First-principles data

the reaction Al(Me-amd)* → Al* + Me-amd* on Ru(0001) (Me-amd: N,N'-dimethylacetamidinate) was studied in harmonic transition-state theory on rev-vdW-DF2 (remark: this method missed its lab check on barriers), where its log10 of the forward rate constant in s⁻¹ at 200 °C equals 6.9, its log10 of the forward rate constant in s⁻¹ at 300 °C equals 8.1, its log10 of the forward rate constant in s⁻¹ at 400 °C equals 9.0 and its log10 of the site-normalized backward rate constant in s⁻¹ at unit coverages, 300 °C equals 8.6.
SiH3F(a) → SiH2F(a) + H(a) on the Mo(111) facet was studied in harmonic transition-state theory on rev-vdW-DF2 (remark: this method missed its lab check on barriers; it probably has a faster way to split), where its log10 of the forward rate constant in s⁻¹ at 200 °C equals 12.7, its log10 of the forward rate constant in s⁻¹ at 300 °C equals 12.7, its log10 of the forward rate constant in s⁻¹ at 400 °C equals 12.8, its log10 of the site-normalized backward rate constant in s⁻¹ at unit coverages, 300 °C equals -0.4 and its log10 of the reactive uptake coefficient per gas-surface collision at T = 300 °C equals 0.0.